[r2SCAN+rVV10 on rescaled rev-vdW-DF2 geometries] Rh_Ta defect 4.6 Å below the Ta(110) surface (remark: the same calculation in rev-vdW-DF2 missed its lab check on pure metals): substitution energy (Rh taken from solid Rh, Ta returned to solid Ta) = -1.43 eV